When SiH3OH* on Mo(321) is calculated with detailed balance with unit sticking on optB88-vdW//rev-vdW-DF2 (remark: the same calculation in rev-vdW-DF2 missed its lab check on binding energies; some starts fell apart, so it may be short-lived), the log10 of the desorption rate constant in s⁻¹ (200 °C) is -5.9, the log10 of the desorption rate constant in s⁻¹ (300 °C) is -1.7 and the log10 of the desorption rate constant in s⁻¹ (400 °C) is 1.1.